Computed values

## vacuum-separated HfO$_{2}$ (001) slab containing 6 cation planes and constructed from the tetragonal structure (space group P42/nmc), indexed on a 3.6 × 3.6 × 5.2 Å cell, with 2 H2O taken up on each face per 25 Å² cell
r²SCAN+rVV10 results
remark: not checked against measurements; the film left that phase as it relaxed, and what it became depends on the search
cation interlayer distance d_1,2, counted from the surface and averaged over the two sides of the slab: 2.668 Å
cation interlayer distance d_2,3, counted from the surface and averaged over the two sides of the slab: 2.653 Å
cation interlayer distance d_3,4, counted from the surface and averaged over the two sides of the slab: 2.654 Å